Calculated properties

HSEsol predicts that Ru$_4$CoNi$_5$ (P2/m) has a magnetic moment per atom of 0.74 μB/atom.

optB86b-vdW+U predicts that DyPtBi (F-43m) has a magnetic moment per atom of 1.64 μB/atom.

TPSS gives Fe$_2$GaB$_2$ (P2/m) a magnetic moment per atom of 0.56 μB/atom.

HSE06 gives GeCu$_2$O$_4$ (Fddd) (+1% isotropic strain within the (110) plane) a magnetic moment per atom of 0.00 μB/atom.

LDA predicts that HfAl2Mn3 (P4/mmm) (+3.6% shear strain between [100] and [001]) has a magnetic moment per atom of 0.89 μB/atom.

LDA+SOC gives TiCu$_2$Al$_2$ (I4/mmm) a magnetic moment per atom of 0.00 μB/atom.

In experiments on CrO2 (P42/mnm), the saturation moment per atom is 0.67 μB (rutile, magnetization). r2SCAN gives rutile CrO2 (P42/mnm) (remark: not the ground state) a magnetic moment per atom of 0.00 μB/atom.

r2SCAN gives TiCrNiAl (F-43m) (under uniaxial strain of +1.2% in the [001] direction) a magnetic moment per atom of 1.25 μB/atom.

HSE06 gives BaCrNiAs$_2$ (I-4m2) (P = 8 GPa) (remark: doubtful) a magnetic moment per atom of 0.40 μB/atom.

rev-vdW-DF2 gives Zr$_4$CoPd (P4/mmm) a magnetic moment per atom of 0.09 μB/atom.

r²SCAN+rVV10 gives KFeF6 (R-3m) a magnetic moment per atom of 0.38 μB/atom.

PBEsol predicts that Co2NiAl (P4/mmm) has a magnetic moment per atom of 0.69 μB/atom.

PBEsol gives Co$_2$Al$_2$GaSi (Imma) a magnetic moment per atom of 0.02 μB/atom.

HSE06 predicts that Pd$_5$Mn (Cmmm) has a magnetic moment per atom of 1.01 μB/atom.

PBEsol gives ErMn$_2$Si$_2$ (I4/mmm) a magnetic moment per atom of 1.23 μB/atom.

r2SCAN predicts that In$_3$TiAl$_2$Sb$_6$ (Pmm2) (remark: doubtful: the cell isn't fully relaxed) has a magnetic moment per atom of 0.08 μB/atom.

HSE06 gives PrMn2GeSi (I4mm) a magnetic moment per atom of 2.06 μB/atom.

N12 gives Fe2Pt3Ni (C2/m) a magnetic moment per atom of 1.23 μB/atom.

PBEsol predicts that Ti2Co (I4/mmm) (at 8 GPa) has a magnetic moment per atom of 0.04 μB/atom.

PBEsol predicts that NaLaVO4 (P4/nmm) (-2.25% uniaxial strain along [001], other dimensions held) (remark: not the ground state) has a magnetic moment per atom of 0.07 μB/atom.

r2SCAN predicts that ZrTiZn4 (F-43m) (+2.25% biaxial strain in the (001) plane) has a magnetic moment per atom of 0.43 μB/atom.

HSE06 gives Co$_5$Al$_2$In (I4/mmm) a magnetic moment per atom of 1.08 μB/atom.

PBEsol predicts that Fe3GaSi2 (P6/mmm) (-1.6% biaxial strain in the (0001) plane) has a magnetic moment per atom of 0.00 μB/atom.

HSE06+D3(BJ) gives TaVMoS$_6$ (P3m1) a magnetic moment per atom of 0.11 μB/atom.